Calculated properties

formula; symmetry; functional; result; measured
Hf23N24; R-3m; r2SCAN+rVV10; "surface energy weighted by Wulff facet area fractions 0.68 J/m^2; Wulff area fraction of the main facet family 80 %; Wulff shape flatness 7.4; elongation ratio of the Wulff shape 1; sphericity Ψ of the equilibrium particle shape 0.50; nanoparticle formation energy (size 5 nm) -1.848 eV per atom"; -
2H-WS2; P63/mmc; HSE06; calculated energy gap 1.57 eV; band gap 1.35 eV (layer-type)
WRu2Ir; P4/mmm; r2SCAN; E_f -0.18 eV per atom; -
PbCd4Al12S21; Fmm2; r2SCAN; K_0 36 GPa; -
SiO2; P-62c; r2SCAN; "density 1.77 g/cc; signed distance to the hull of all other phases (positive above) 40 meV per atom; atomisation energy per atom 6.43 eV per atom"; "SiO2 (α): cohesive energy 1851 kJ/mol (0 K, from formation enthalpies); SiO2 (α-tridymite): density 2.26 g/cm³"
Au7Al4S10; Ibam; r2SCAN; "shear modulus μ 15 GPa; elastic modulus 37 GPa"; -
Ta3Ru2P2; P4/mmm; r2SCAN; "density 12.02 g/cc; signed distance to the hull of all other phases (positive above) 327 meV per atom; atomisation energy per atom 6.60 eV per atom; D(E_F) 0.58 per eV per atom"; -
Na2Lu4Si9ON16; Cm; r2SCAN; "density 5.45 g/cc; signed distance to the hull of all other phases (positive above) 22 meV per atom; atomisation energy per atom 5.94 eV per atom"; -
Na2CaGeO4; Pmn2_1; r2SCAN; "shear modulus μ 21 GPa; elastic modulus 58 GPa"; -
Ba3As14; R-3m; r2SCAN; magnetic moment per atom 0.00 μ_B/atom; -
Cs2MgI2Br2; I4/mmm; r2SCAN; mean atomic volume 43.6 Å3/atom; -
Fe2VGa; Fm-3m; r2SCAN; "density 7.93 g/cc; signed distance to the hull of all other phases (positive above) 18 meV per atom; atomisation energy per atom 4.37 eV per atom; D(E_F) 0.35 per eV per atom"; -
Li2LuSiN3; C2/m; r2SCAN; "density 5.57 g/cc; signed distance to the hull of all other phases (positive above) 180 meV per atom; atomisation energy per atom 5.00 eV per atom"; -
K2ZnZrS4; Cm; r2SCAN; "density 3.21 g/cc; signed distance to the hull of all other phases (positive above) 24 meV per atom; atomisation energy per atom 4.10 eV per atom"; -
rutile HfO2; P4_2/mnm; HSE06; calculated energy gap 5.63 eV; HfO2 (amorphous): band gap 5.7 eV (electron energy loss spectroscopy)
CoPdN; P4/mmm; r2SCAN; magnetic moment per atom 0.00 μ_B/atom; -